At the r2SCAN molecular dynamics level, the recoil ejection of O from the surface of reconstructed clean m-HfO₂(001) surface (primary knock-on atom O, 1.59 Å deeper than the outermost atom, 3 O–Hf bonds to the slab, directed along the normal toward vacuum, 1.06 nm² cell, 0 K) (remark: not checked against measurements; from the kinematics of one elastic head-on hit from behind, so not a sputtering threshold) shows a minimum incident He ion energy to reach the recoil threshold of 18.7 eV, a minimum incident Ne ion energy to reach the recoil threshold of 12.2 eV, a minimum incident Ar ion energy to reach the recoil threshold of 14.7 eV, a minimum incident Kr ion energy to reach the recoil threshold of 22.3 eV, a minimum incident Xe ion energy to reach the recoil threshold of 31.0 eV and a critical electron-beam energy for recoil ejection of 81.1 keV.